First-principles data

[DFT (r2SCAN)] InAs (F-43m), pure shear stress on the (110) plane in the [001] direction: stiffness of the softest long-wavelength acoustic wave (at 26.2% shear strain) = 1.8 GPa
[DFT (r2SCAN)] IrSi (Pnma), structure type MnP, lattice parameters b < a < c, [010] tensile test under uniaxial stress conditions: stiffness of the softest long-wavelength acoustic wave (at 15% tensile strain) = 21.8 GPa
[DFT (r2SCAN)] SiC (P6_3mc), 6H structure, tensile strain applied along [0001], other strain components free to relax: stiffness of the softest long-wavelength acoustic wave (at 12.5% tensile strain) = 110.9 GPa
[DFT (r2SCAN)] TiSi2 (Fddd), C54 structure, axes b < a < c, in hydrostatic tension (remark: past the first instability in r2SCAN): stiffness of the softest long-wavelength acoustic wave (at 9% mean linear strain) = -26.3 GPa
[DFT (r2SCAN)] RhAl (Pm-3m), in tension along [110], other stresses relaxed (remark: past the first instability in r2SCAN): stiffness of the softest long-wavelength acoustic wave (at 10% tensile strain) = -27.4 GPa, stiffness of the softest long-wavelength acoustic wave (at 12.5% tensile strain) = -46.0 GPa, stiffness of the softest long-wavelength acoustic wave (at 20% tensile strain) = -71.0 GPa
[DFT (r2SCAN)] MoSi2 (P6_222), C40 crystal, stretched in the [0001] direction, cell otherwise free to relax (remark: treated as a metal, though r2SCAN gives it a small gap): stiffness of the softest long-wavelength acoustic wave (at 10% tensile strain) = 94.6 GPa, stiffness of the softest long-wavelength acoustic wave (at 12.5% tensile strain) = 83.9 GPa
[DFT (r2SCAN)] Al3Ru2 (I4/mmm), Os2Al3-type phase, under pure shear stress on (010) along [100] (remark: past the first instability in r2SCAN): stiffness of the softest long-wavelength acoustic wave (at 24.5% shear strain) = 16.8 GPa, stiffness of the softest long-wavelength acoustic wave (at 28% shear strain) = 11.2 GPa
[DFT (r2SCAN)] BeO (P63mc), wurtzite structure, in shear on (10-10) along [-12-10], other stresses relaxed: stiffness of the softest long-wavelength acoustic wave (at 24.5% shear strain) = 33.4 GPa
[DFT (r2SCAN)] PdSi (Pnma), MnP-type structure, axes b < a < c, in tension along [010], other stresses relaxed (remark: past the first instability in r2SCAN): stiffness of the softest long-wavelength acoustic wave (at 15% tensile strain) = -216.4 GPa, stiffness of the softest long-wavelength acoustic wave (at 17.5% tensile strain) = -287.7 GPa
[DFT (r2SCAN)] BAs (F-43m), under [100] uniaxial compressive stress: stiffness of the softest long-wavelength acoustic wave (at 20% compressive strain) = 25.8 GPa
[DFT (r2SCAN)] Ru (Fm-3m), constant hydrostatic P = −2 GPa, (111)[11-2] shear, other σij relaxed, stress and strain referenced to the state under P alone: stiffness of the softest long-wavelength acoustic wave (at 7% shear strain) = 128.2 GPa
[DFT (r2SCAN)] Pd2Si (P-62m), Fe2P-type, uniaxial tension along [0001], other stress components relaxed (remark: past the first instability in r2SCAN): stiffness of the softest long-wavelength acoustic wave (at 12.5% tensile strain) = 11.5 GPa, stiffness of the softest long-wavelength acoustic wave (at 15% tensile strain) = 6.1 GPa, stiffness of the softest long-wavelength acoustic wave (at 22.5% tensile strain) = -6.9 GPa, stiffness of the softest long-wavelength acoustic wave (at 35% tensile strain) = -27.6 GPa
[DFT (r2SCAN)] TaAl3 (I4/mmm), D022 structure, in uniaxial strain normal to (001), lateral lattice held (remark: past the first instability in r2SCAN): stiffness of the softest long-wavelength acoustic wave (at 18% tensile strain) = 26.6 GPa, stiffness of the softest long-wavelength acoustic wave (at 21% tensile strain) = 3.5 GPa
[DFT (r2SCAN)] AlAs (F-43m), uniaxial deformation normal to the (110) planes, Poisson effect suppressed: stiffness of the softest long-wavelength acoustic wave (at 21% tensile strain) = 13.9 GPa